First-principles data

tungsten titanium silicide (WTiSi₂) (Pmn2₁), (010) biaxial strain, ε = -1.2%
functional: PET-MAD-S 1.6 (machine-learned potential)
remark: doubtful: it relaxed to a cell whose proportions differ from the given one's by over 8%
average volume per atom: 14.1 Å³ per atom